## gaseous Ag(NH3)⁺, singlet, cation of: amminesilver
ωB97X-D3(BJ) results
Ag–N interatomic distance: 2.198 Å

## non-crystalline SiO<sub>2</sub>, reaction Si-O + H2S → Si-SH + H-O of one molecule with one Si-O bond, for cleavage of one 1.64 Å bond selected for a low transition-state energy, where the attacked Si has 4 O neighbors and the departing O has 2 Si neighbors, with an Si–O–Si angle of 128°
PBE0-D3(BJ) on r²SCAN+rVV10 geometries results
remark: barely checked against measurements; a learned potential made the glass; probably about 0.2 eV too low, to judge by coupled cluster on molecules
relative TS energy ΔE<sub>TS</sub> (w.r.t. the gas-phase reactant and guest-free glass): 0.97 eV
reaction barrier measured from the molecule's most stable state beside the bond: 1.38 eV

## β-Si3N4 (P63/m), P on Si's site next to interstitial O, charge 0, spin 1/2, about Cs symmetry, nucleus: Si with 4 N at 1.73 to 1.74 Å, 3.35 Å from the atom with the most spin, mean of 2 alike
HSE06 results
remark: the isotropic part lacks core polarization
eigenvalue of A(²⁹Si) closest to zero: 1.26 MHz
intermediate-magnitude principal value of the ²⁹Si hyperfine tensor: 2.99 MHz
²⁹Si principal hyperfine coupling constant of largest magnitude: 3.11 MHz

## PH<sub>3</sub> on hydroxylated monoclinic HfO<sub>2</sub>(-111) with 2.3 terminal and 2.3 bridging OH per nm², adsorbed without dissociation, 0.76/nm²
r²SCAN+rVV10 results
distortion energy of the surface on adsorption: 0.10 eV
distortion energy of the adsorbate, E<sub>dist</sub>,ads: 0.04 eV
interaction energy of the deformed adsorbate and surface: -0.92 eV
E<sub>ads</sub>,nl (nonlocal dispersion part of the adsorption energy): -0.20 eV
change in zero-point vibrational energy on adsorption: 0.08 eV
highest harmonic vibrational frequency of the adsorbate: 2479 cm⁻¹